First-principles data

LDA run on ramsdellite MnO2 [Pnma] (remark: doubtful: it includes the strain energy of another functional's geometry) finished: E_f = -1.96 eV/atom [experimental value: formation enthalpy -520.1 kJ/mol, or -1.797 eV/atom (orthorhombic, 298 K)]
SevenNet-l3i5 (machine-learned potential) run on PbCaW2S6 [P4/mmm] finished: volume per atom = 21.7 Å3/atom
PBEsol run on monoclinic CaTiCd4Sb4 [#10], +2.4% uniaxial deformation along [010], cell otherwise fixed finished: mean nearest-neighbor separation = 2.914 Å, min. Ca–1NN distance = 3.166 Å, maximum distance from Ca to its first-shell neighbors = 3.779 Å
PET-OMAD-S (machine-learned potential) run on Ta5Ge3 [I4/mcm], -1% biaxial strain in the (001) plane finished: E_strained − E_unstrained = 3.552 meV/atom, mean in-plane stress σ_∥ (positive = tensile) = -3.550 GPa
MACE-MPA-0 (machine-learned potential) run on Ba2TiPbO6 [P4/mmm] finished: bulk modulus K = 123 GPa
PET-OMat-S (machine-learned potential) run on La2MnTiO6 [Fm-3m] finished: volume per atom = 12.6 Å3/atom
PBE run on tetragonal CuBiO2 [#99] finished: E_f = -0.70 eV/atom
r2SCAN+rVV10 run on Pb2Sn2Se3Te3 [Cm] finished: calculated bandgap = 0.00 eV